Calculated properties

Within DFT-PBEsol, KHSe in P21/m (on the lattice of RbHSe) is found to have an average K-site bond length (10 nearest neighbors) of 3.418 angstrom.